At the r²SCAN level, MnHf2S4 (C2/m) shows a rigidity modulus of 46.5 GPa, an elastic modulus (E) of 116 GPa, a Poisson's ratio of 0.25, a density ρ of 6.67 g/cm3, a bulk modulus B of 75.3 GPa and an A^U of 0.34.

At the r²SCAN level, Ir2ZrAl (I4/mmm) shows a rigidity modulus of 103 GPa, an elastic modulus (E) of 268 GPa, a Poisson's ratio of 0.30, a density ρ of 13.2 g/cm3, a bulk modulus B of 227 GPa and an A^U of 0.51.

According to r²SCAN, NbV5Ir2 (P-4m2) has a rigidity modulus of 126 GPa, an elastic modulus (E) of 324 GPa, a Poisson's ratio of 0.28, a density ρ of 10.8 g/cm3, a bulk modulus B of 250 GPa and an A^U of 0.27.

At the r²SCAN level, La2Ir4InSb3 (P-4m2) shows a rigidity modulus of 39.1 GPa, an elastic modulus (E) of 107 GPa, a Poisson's ratio of 0.37, a density ρ of 11.7 g/cm3, a bulk modulus B of 140 GPa and an A^U of 0.41.